| Crystal | Space group | Case | Method | Remark | Result |
|---|---|---|---|---|---|
| Au4WO5 | I4 | - | r²SCAN+U | with spin-orbit coupling | energy above competing phases 151 meV/atom |
| TiV3Mn6Fe8Si6 | Pmmm | - | DFT (r2SCAN) | - | density 7.27 g/cm³; energy above competing phases 35 meV/atom; cohesive energy 4.66 eV/atom; states at Fermi level 0.22 per eV per atom |
| ZrAlSi | Cmcm | - | DFT (r2SCAN) | - | net magnetic moment 0.0 μB per atom |
| Ag2BeGeSe4 | No. 82 | - | DD-RSH-CAM with spin-orbit coupling | - | calculated excess of the least direct gap over the band gap by DD-RSH-CAM 0.01 eV |
| HfRbNOF$_{6}$ | No. 156 | - | r²SCAN+rVV10 | - | density 4.46 g/cm³; energy above competing phases 42 meV/atom; cohesive energy 4.89 eV/atom |
| (032) GaMg$_{2}$SbN$_{4}$ surface | No. 7 | - | DFT (r2SCAN) | - | surface energy 1.6 J/m² |
| Ti$_{4}$Fe$_{3}$CaO$_{12}$ | No. 146 | - | hybrid DFT (HSE06) | - | calculated least direct gap 2.22 eV; density 4.75 g/cm³; energy above competing phases 31 meV/atom |
| CdAg$_{2}$GeSe$_{4}$ | No. 82 | - | Meep, on r²SCAN with the gap of HSE06 | - | wire-grid extinction ratio at 248 nm 33.0 dB; wire-grid transmittance at 248 nm 45 % |
| MnPd8 | I4/mmm | - | DFT (r2SCAN) | - | calculated band gap 0.0 eV |
| LaB3O6 | R3 | - | HSEsol | - | net magnetic moment 0.0 μB per atom |
| (013) HfCrSbO$_{6}$ surface | No. 30 | - | r²SCAN+U | - | surface energy 1.5 J/m² |
| Tl8Al6Si6O24ClF | P23 | (100) surface | DFT (r2SCAN) | may be polar | surface energy 1.1 J/m² |
| InAuNb$_{6}$ | No. 200 | - | DFT (r2SCAN) | - | shear modulus 48 GPa; Young's modulus 131 GPa |
| Nb$_{3}$ZnMgLiN$_{6}$ | No. 5 | - | r²SCAN, from the optical spectrum | - | plasma energy of the free electrons 4.04 eV |
| (010) Ga$_{6}$Cu$_{6}$Mg surface | No. 71 | - | DFT (r2SCAN) | - | surface energy 1.1 J/m² |
| Zr$_{4}$Hf$_{3}$Sc$_{8}$CdN$_{16}$ | No. 160 | - | r²SCAN, from the optical spectrum | - | plasma energy of the free electrons 4.54 eV |